PBE+D3(BJ) gives CuAsCl4 in C2/m an average distance from the As site to its 6 nearest neighbors of 2.524 Å.